La3Pt4Ge2 (C2/m), (010) surface, 6.5 Å film by vdW-DF-cx (remark: doubtful: it includes the strain energy of another functional's geometry) => surface energy 1.54 J/m²